the CaGa2(10-10) surface in P63/mmc (film 7.7 angstroms in thickness) was studied in r2SCAN meta-GGA, where its average nearest-neighbor distance ⟨d_NN⟩ equals 2.822 angstrom, its slab thickness d between the centres of the outermost atoms equals 6.595 angstrom and its shortest interatomic contact equals 2.682 angstrom. Within r2SCAN meta-GGA, ordered In0.75Ga0.25Te in I-42m is found to have a heat of formation of -0.37 eV per atom. Within GGA-PBE, FeLi2Ni3O8 in R-3m (remark: doubtful) is found to have a heat of formation of -1.31 eV per atom. Cu2AlGaS4 in I-4 was studied in GGA-PBE, where its mean atomic volume equals 19.0 Å³/atom. Within DFT-LDA, the (0 1 0) surface plane of sinoite (disilicon dinitride oxide) (film 8.2 angstroms in thickness) is found to have an average nearest-neighbor distance ⟨d_NN⟩ of 1.641 angstrom, a slab thickness d between the centres of the outermost atoms of 6.917 angstrom and a shortest interatomic contact of 1.603 angstrom. YScTaNbO8 in P2 was studied in GGA-PBEsol, where its direction-averaged optical dielectric constant equals 5.068 and its direction-averaged n(0) equals 2.251. A neutral Ba vacancy in rhombohedral BaTiO3 in R3m (under +1.2% of biaxial strain in the (0001) plane, 35-atom cell) was studied in r2SCAN meta-GGA, where its theoretical widest band gap in the vicinity of the Fermi level equals 2.824 eV and its theoretical HOMO-LUMO energy gap ΔE_HL equals 0.000 eV. When undoped BaTiO3 (perovskite, P4mm) is measured, the band gap is 3.3 eV (approximate). AlCu in P-6m2 was studied in GGA-PBE (remark: doubtful), where its average DOS within approximately ±0.4 eV of the Fermi level equals 0.234 states/eV per atom. Within SevenNet-0 (machine-learned potential), Hf2MgO6Sr in I-42m is found to have a largest normal-mode wavenumber at the simulation cell's Brillouin-zone center of 824.0 cm-1. Within r2SCAN meta-GGA, CaO6PbZr2 in Pmm2 (remark: doubtful) is found to have a m_e* of 0.86 m_0. The (10-10) surface of NbSiC2 in P63mc (13.7 Å film) was studied in r2SCAN meta-GGA, where its work function Φ equals 3.88 eV. Within GGA-PBEsol, a neutral vacancy on the Zr sublattice (V(Zr)) (site 3 of 3) in CN4Zr5 in R-3m (30-atom supercell, elemental reference states) is found to have a ΔE_f of 5.92 eV. Within PBE+D3(BJ), InSe4V in P2/m is found to have a net magnetic moment μ of 0.07 μB per atom. Within PET-OMat-S (machine-learned potential), a neutral vacancy on the Ge sublattice (V(Ge)) in Ge2N4Si in I-42d (28-atom supercell, elemental reference states) is found to have a ΔE_f of 7.84 eV. KPb in P4/mmm was studied in GGA-PBEsol (remark: doubtful), where its c-axis Drude plasma frequency equals 1.797 eV. Within rev-vdW-DF2, PtS4Sn in P2/m is found to have a mean atomic volume of 20.9 Å³/atom. Within DFT-LDA, Na2CuTiS4 in P-6m2 is found to have an average DOS within approximately ±0.4 eV of the Fermi level of 0.558 states/eV per atom. Within MACE-MPA-0 (machine-learned potential), LuNi4P2 in P42/mnm is found to have a mean atomic volume of 12.7 Å³/atom. C3Si in P-4m2 was studied in MACE-MPA-0 (machine-learned potential), where its Voigt–Reuss–Hill shear modulus equals 158.8 GPa, its Young's modulus (Voigt–Reuss–Hill average) equals 381.5 GPa, its ν_H equals 0.202, its aggregate compressional wave velocity V_P equals 11.40 km s⁻¹, its polycrystalline transverse sound velocity equals 6.972 km s⁻¹ and its θ_D from the mean sound velocity equals 1139 K. the PdPtSe4(0 1 0) surface in P21/c (film 11.6 angstroms in thickness) was studied in GGA-PBEsol, where its work function Φ equals 5.00 eV. La3Pb7 in Cmmm was studied in PBE+D3(BJ), where its theoretical bandgap equals 0.00 eV. Within GGA-PBEsol, Ga on the Pb site (Ga(Pb)) in Pb2Pd in I4/mcm (1 in every 16 substituted) (remark: doubtful: it includes the strain energy of another functional's geometry) is found to have an energy of substitution of 0.03 eV. the Ge2N2O(1 1 0) surface in Imm2 (film 11.8 angstroms in thickness) was studied in r2SCAN+rVV10 (remark: doubtful: it includes the strain energy of another functional's geometry), where its surface energy γ equals 1.84 J/m2. Within GGA-PBE, the HfOs(1 1 0) surface in Pm-3m (film 4.6 angstroms in thickness) (remark: doubtful: it includes the strain energy of another functional's geometry) is found to have a surface energy γ of 2.32 J/m2.